First-principles data

α-quartz silica, Te$_\text{O}$ defect, in its lowest form at each charge by r2SCAN (remark: the supercell may bias an open shell's anisotropy; not checked against measurements) → slope of the formation energy with tensile biaxial strain in the (001) plane (charge +1, Fermi level at the valence band top) -157 meV/%, slope of the formation energy with tensile strain under uniaxial stress along [100] (charge +1, Fermi level at the valence band top, minimum over orientations) -119 meV/%, slope of the formation energy with tensile strain under uniaxial stress along [100] (charge +1, Fermi level at the valence band top, maximum over orientations) -33 meV/%
CHCHCHCHCH* dissociation to CHCHCCHCH* + H* at the (111) surface of nickel by harmonic transition-state theory on RPBE//rev-vdW-DF2 → log10 of the forward rate constant in s⁻¹ (200 °C) 10.1, log10 of the forward rate constant in s⁻¹ (300 °C) 10.7, log10 of the forward rate constant in s⁻¹ (400 °C) 11.1, log10 of the backward rate constant in s⁻¹ (300 °C, per site at unit coverages) 8.4
reaction WOCl$_{3}$(g) + e⁻ → WOCl$_{2}$(g) + Cl⁻(g) by r²SCAN-D4//ωB97X-D3(BJ) (remark: not checked against measurements; a ground state's spin is unsure) → thermochemical threshold energy at 0 K 0.35 eV
vapor-phase oxidative addition (OA) step Ru(CH$_{2}$CHCH$_{2}$)$_{2}$ + H$_{2}$ → RuH$_{2}$(CH$_{2}$CHCH$_{2}$)$_{2}$ by CCSD(T)//ωB97X-D3(BJ) (remark: the same calculation in ωB97M-V missed its lab check on activation energies; its basis overbinds saddles with such heavy atoms, so the barrier is probably too low) → transition-state enthalpy at 298 K (relative to the separated reactants, singlet path, step 2 of 2) -74.2 kJ/mol
amorphous form of InGaZnO$_{4}$, O vacancy (charge +1; the missing O was bonded to 2 In, 1 Ga and 1 Zn; nearest metals In at 1.8 Å, In at 2.1 Å, Ga at 2.1 Å, Zn at 2.7 Å and In at 3.1 Å) by HSE06 (remark: not checked against measurements; a learned potential made the glass) → energy relative to the mean of the two neighbouring charge states (positive if this form is never stable) -0.08 eV
thermal atomic layer deposition of molybdenum on Mo(110) from alternating pulses of CpMo(CO)3H and N$_{2}$O, doses: 10 Pa for 2 s then 100 Pa for 10 s, with 5 s purges by a mean-field microkinetic model on RPBE//rev-vdW-DF2 (worse than guessing on published processes) (remark: this model missed its lab check; the model has no sink for the precursor's carbon, so any that stays limits growth; saturation is unsure, as dense layers rebuild the surface; self-limited growth, with solid Mo4O11 favoured; growth that counts as self-limited may still rise with the dose) → net Mo growth per cycle (300 °C) 6.3 atoms/nm²
wurtzite-type AlN with gadolinium substituted on 33.3% of the cation sites, (0001) film at +1% biaxial strain, one quasi-random Al32Gd16N48 cell, single domain by r2SCAN (remark: not checked against measurements) → elastic constant C11 238 GPa, elastic constant C12 118 GPa, elastic constant C13 112 GPa, elastic constant C33 228 GPa, elastic constant C44 74 GPa
gaseous HfMe(OMe), name: methoxo(methyl)hafnium by binary-encounter-Bethe (BEB) theory on Hartree-Fock orbitals with an ωB97M-V threshold (remark: not checked against measurements; Hartree-Fock's electronic state may differ from DFT's) → total electron-impact ionization cross section at 8 eV 0.744 Å², total electron-impact ionization cross section at 10 eV 1.73 Å², total electron-impact ionization cross section at 12 eV 2.63 Å², total electron-impact ionization cross section at 15 eV 4.11 Å², total electron-impact ionization cross section at 20 eV 6.71 Å², total electron-impact ionization cross section at 30 eV 10.1 Å²
aqueous half-reaction [NiF3(H2O)3] + e⁻ ⇌ [NiF3(H2O)3]⁻ by r²SCAN-D4/SMD//B3LYP-D4 with 12 explicit outer waters (remark: the method's mean absolute error on like measurements is 0.30 V) → standard reduction potential vs SHE 1.97 V
clean W(110), reaction Hf(NMe2)4 → C8H23HfN4* + H* (by C-H scission; Hf(NMe2)4 = tetrakis(dimethylamido)hafnium) at a full inhibitor layer of benzotriazole (bound by benzotriazole → C6H5N3*; 2.0 per nm²), 1.48 nm² cell, gas at 10 Pa by transition-state theory on optB88-vdW//r²SCAN+rVV10 (remark: not checked against measurements; assumes that the H is carried off; with estimated vibrations) → log10 of the net rate per site in s⁻¹, ignoring competing reactions (150 °C) -1.5, log10 of the net rate per site in s⁻¹, ignoring competing reactions (250 °C) -2.5, log10 of the net rate per site in s⁻¹, ignoring competing reactions (350 °C) -3.2
hexagonal MoSe$_{2}$ (2H, P63/mmc) with 12.5% Nb occupancy of the Mo site (2.0×10²¹ Nb atoms/cm³), bulk layered crystal, periodic array of neutral dopants, at the undoped r2SCAN+rVV10 lattice, no spin-orbit coupling by TASK on r²SCAN+rVV10 geometries (remark: the same calculation in HSE06 missed its lab check) → computed change in the band gap on doping (between the host-like band edges) -0.106 eV
Ti(NMe2)4 adsorbed on Si0.5Ge0.5(100)-(2×1), with one Cl on each dimer atom, coverage 0.82 per nm², reacted: split into TiC6H18N3Cl (with Cl from the surface, unbound) and C2H6N (on Si), 1 Ti-N bond opened by RPBE-D3//r²SCAN+rVV10 (remark: not checked against measurements; one random arrangement of the alloy; other products may be lower) → reactive adsorption energy from the gas (negative if exothermic) -1.34 eV